At the r2SCAN+rVV10 level, Sr$_{3}$AsP in C2/c shows a mean Bader atomic volume of strontium of 23.0 Å3, a mean Bader atomic volume of arsenic of 53.0 Å3 and a mean Bader atomic volume of phosphorus of 49.4 Å3.

According to r2SCAN+rVV10, C$_{12}$H$_{14}$Cl$_{8}$N$_{2}$Sb$_{2}$ in P-1 has a mean Bader atomic volume of nitrogen of 10.7 Å3, a mean Bader atomic volume of hydrogen of 6.1 Å3, a mean Bader atomic volume of antimony of 20.5 Å3, a mean Bader atomic volume of carbon of 10.6 Å3 and a mean Bader atomic volume of chlorine of 32.6 Å3.

At the r2SCAN meta-GGA level, SrMg$_{2}$CrN$_{4}$ in Pmn2$_{1}$ shows a B/G of 2.46, a speed of longitudinal sound waves of 6.79 km/s, a transverse speed of sound of 3.48 km/s, an average sound velocity of 3.90 km/s, a Debye characteristic temperature of 486 K and a theoretical minimum κ$_{L}$ of 1.3 W/mK.

According to r2SCAN meta-GGA, MnFe$_{5}$Al$_{6}$ in Cmmm has a first-neighbor distance r(Fe–Fe) of 2.61 Å, a nearest-neighbour Fe–Al distance of 2.62 Å and a nearest-neighbour Mn–Al distance of 2.63 Å.